We ran r2SCAN meta-GGA on GdOs2Al2B [P4/mmm] and found that its ρ is 10.36 g/cc, its energy relative to competing phases is 15 meV per atom, its cohesion energy is 6.17 eV/atom and its electronic DOS g(E_F) is 0.35 per eV per atom. We ran r2SCAN meta-GGA on Pd13S2 [No. 2] and found that its G is 23 GPa and its tensile modulus is 65 GPa. We ran r2SCAN meta-GGA on Fe2Ge7Sm3 [No. 65] (remark: 4f moments left out) and found that its net magnetic moment μ is 0.00 μB per atom. We ran r2SCAN+rVV10 on BiNbO4 [No. 52] and found that its CBM effective mass is 1.28 m_0. When the (101) surface of LaRh3Si2 [No. 74] is calculated with RPBE, the RPBE-calculated adsorption energy E_ads for CO is -1.655 eV. When Mo3O12Y2 [No. 32] is calculated with r2SCAN+U, the heat of formation is -2.62 eV/atom. We ran r2SCAN+rVV10 on the (010) surface of Ag2MgSiSe4 [Pc] and found that its IP is 5.85 eV. When the (10-2) surface of Ta6W3Mo [P21/m] is calculated with r2SCAN meta-GGA, the specific surface energy is 2.91 J m-2. We ran r2SCAN+rVV10 on BaIn2S2Te2 [No. 66] and found that its G is 16 GPa and its tensile modulus is 40 GPa. When the (112) surface of TaRhGe [Pnma] is calculated with r2SCAN meta-GGA, the specific surface energy is 1.97 J m-2. We ran HSE06 hybrid DFT on CaHPPd2 [No. 63] and found that its calculated energy gap is 0.00 eV. We ran r2SCAN+U on Mg7MnMo16O32 [I-42m] and found that its net magnetic moment μ is 0.09 μB per atom. When xifengite (Fe5Si3) is calculated with a learned potential, on slabs that it relaxed and DFT didn't, the area-weighted surface energy of the Wulff shape (MLIP-relaxed slabs, no DFT relaxation) is 2.45 J m-2, the surface area share of the dominant form in the equilibrium morphology (slabs relaxed by ML potential, not DFT) is 20 %, the equilibrium morphology flatness from MLFF-optimised slabs without DFT re-optimisation is 1.15, the Wulff shape elongation (MLIP-relaxed slabs, no DFT relaxation) is 1 and the Wulff particle sphericity Ψ (surface slabs relaxed by a machine-learning force field, not DFT) is 0.98. We ran the study of doping limits (r2SCAN, against HSE06's band edges) on O4PbSr2 [No. 55] and found that its p-type Fermi-level pinning energy above the valence-band maximum is 0.98 eV and its n-type doping limit below the CBM is -0.33 eV. When S2TeZn3 [No. 119] is calculated with the study of doping limits (r2SCAN+rVV10, against HSE06's band edges), the p-type Fermi-level pinning energy above the valence-band maximum is -0.56 eV and the n-type doping limit below the CBM is 0.17 eV. When I4Li2Sr [No. 65] is calculated with r2SCAN+rVV10, the ρ is 4.21 g/cc, the energy relative to competing phases is 41 meV per atom and the cohesion energy is 3.14 eV/atom. We ran HSE06 hybrid DFT on BaO8ThV2 [No. 119] and found that its calculated energy gap is 4.45 eV. When Cu2GeMgSe4 [No. 121] is calculated with r2SCAN meta-GGA, the electronic dielectric permittivity ε_el (r2SCAN meta-GGA) is 9.51. We ran r2SCANh on spinel ZnIn2O4 [Fd-3m] and found that its net magnetic moment μ is 0.00 μB per atom. When KSi2P3 [C2/c] is calculated with HSE06 hybrid DFT, the calculated energy gap is 1.68 eV. We ran r2SCAN meta-GGA on Cu2MgSiS4 [Pmn21] and found that its ρ is 3.44 g/cc, its energy relative to competing phases is 1 meV per atom and its cohesion energy is 4.09 eV/atom. In experiments on Cu2MgSiS4 (Pmn21), the density is 3.392 g/cm³ (orthorhombic, from X-ray cell). We ran r2SCAN meta-GGA on the (01-11) surface of BaMgO8Si2Sr2 [No. 164] and found that its specific surface energy is 1.06 J m-2. We ran r2SCAN+U on Ni2O4Sn [No. 227] and found that its heat of formation is -1.48 eV/atom. We ran HSE06 hybrid DFT on LiFeGeO4 [Imma] and found that its largest site-resolved magnetic moment is 4.05 Bohr magnetons and its saturation magnetization is 0.82 T.